Computed values

RuCpEt(CO)2 adsorbed on amorphous HfO2 with 6.7 OH per nm², 0.84 intact molecules per nm²; ωB97M-V//r2SCAN+rVV10 (remark: not checked against measurements; one small patch, and a learned potential made the glass); adsorption energy E$_{ads}$ (negative = exothermic): -1.18 eV
AlEt3 adsorbed on α-cristobalite SiO2(101) with 2.4 OSiMe3 and 2.4 OH per nm², 0.61 intact molecules per nm²; rev-vdW-DF2//r2SCAN+rVV10 (remark: not checked against measurements; distant slab atoms move, so it may depend on the cell's size; one of several forms of this termination; counts from the monomer, though the vapour can be largely dimers); adsorption energy E$_{ads}$ (negative = exothermic): -0.82 eV
AlHMe2 adsorbed on Si(100)-(2×1), with one OH and one H on each dimer, and every OH on the same side of the row, 0.85 intact molecules per nm²; rev-vdW-DF2//r2SCAN+rVV10 (remark: not checked against measurements; counts from the monomer, though the vapour can be largely dimers); adsorption energy E$_{ads}$ (negative = exothermic): -1.32 eV
AlMeCl2 adsorbed on amorphous Al2O3 with 7.2 OH per nm², coverage 0.90 per nm², intact; rev-vdW-DF2//r2SCAN+rVV10 (remark: not checked against measurements; one small patch, and a learned potential made the glass; counts from the monomer, though the vapour can be largely dimers; the surface is metastable, as it has a lower form); adsorption energy E$_{ads}$ (negative = exothermic): -2.24 eV